At the RPA@r2SCAN level, hexagonal LiO (space group P63/mmc) (started as P63/mmc) shows a formation enthalpy of -1.60 eV/atom. In experiments on it, the formation enthalpy is -151.7 kcal/mol for Li2O2 (298 K).
According to GGA-PBEsol, AgCd2AlSe4 (space group I-42m) has an average volume per atom of 26.1 Å3/atom.